At the r2SCAN meta-GGA level, Cu3AgRu2 (Amm2) (under 6 GPa) (remark: without LO-TO splitting) shows a maximum zone-center phonon frequency (no LO-TO splitting) of 248 cm-1.